First-principles data

BNH [C2/m] / r2SCAN+rVV10 / net moment 0.00 μB/atom
LiCaO [P42/mmc] / DFT-r2SCAN / net moment 0.28 μB/atom
MgTi$_2$ZnAl$_4$ [Pmmm] / DFT-r2SCAN / net moment 0.00 μB/atom
Mg$_4$Ti$_3$O$_{10}$ [P$\bar{1}$] / DFT-r2SCAN / net moment 0.00 μB/atom
K$_2$In$_2$BiSb [C2/m] / r2SCAN+rVV10 / net moment 0.00 μB/atom
Ca3Hf2O7 [Cmc21] / DFT-HSE06 / net moment 0.00 μB/atom
OsTeSe [P2$_1$/c] / r2SCAN+rVV10 / net moment 0.00 μB/atom
BeGaB$_3$O$_7$ [P6$_3$mc] / DFT-r2SCAN / net moment 0.00 μB/atom
YAlSi [Cmcm] / DFT-r2SCAN / net moment 0.00 μB/atom
HgTaS2 [P63/mmc] / rev-vdW-DF2 / net moment 0.00 μB/atom
CsAg$_2$TaTe$_4$ [Ama2] / DFT-r2SCAN / net moment 0.00 μB/atom
Zr$_2$Ir [I4/mcm] / DFT-r2SCAN / net moment 0.00 μB/atom